Calculated properties

[PBEsol (partly with r²SCAN force constants) + T-matrix and Boltzmann transport] 4H-carborundum (P63mc), point defect Se(C), 4H structure, h site of the C sublattice, 1 × 10^20 charge-neutral defects per cm³ (remark: the same calculation in r2SCAN missed its lab check; from a small supercell, whose images affect the defect strongly): lattice thermal conductivity perpendicular to the c axis at 300 K = 159 W m-1 K-1, lattice contribution to the thermal conductivity in the c direction at 300 K = 144 W m-1 K-1